Calculated properties

As3 Ba2 La2 (space group R-3m) was studied in r2SCAN+rVV10 (remark: the magnetic order is undecided), where its magnetization M equals 0.1 μB per atom.
Within r2SCAN, Ge1 Sc1 Te1 (space group P4/nmm) is found to have a K0 of 66 GPa.